| Formula | Symmetry | System | Theory | Calculated bandgap energy [eV] |
|---|---|---|---|---|
| Y2AuIn | P4/mmm | - | BEEF-vdW | 0.00 |
| Rh$_{3}$In | No. 221 | - | HSE06 | 0.00 |
| GaAl$_{3}$P$_{2}$As$_{2}$ | No. 160 | keeping the GaAl$_{3}$P$_{2}$Sb$_{2}$ lattice | r²SCAN | 1.23 |
| HfZrS$_{3}$Se | No. 6 | uniaxial strain ε = +1% along [001] | r²SCAN+D3(BJ) | 1.09 |
| Cd$_{4}$SeS$_{2}$Te | No. 6 | - | HSE06 | 1.31 |
| BeZnS$_{2}$ | No. 115 | under uniaxial strain of +3% in the [001] direction, other dimensions fixed | mBEEF | 3.88 |
| Cd$_{2}$Si$_{2}$AsSb$_{3}$ | No. 5 | - | TASK | 1.04 |
| KHg$_{2}$BSe$_{2}$S$_{2}$ | No. 31 | keeping the AgHg$_{2}$BSe$_{2}$S$_{2}$ lattice | HSE06 | 1.54 |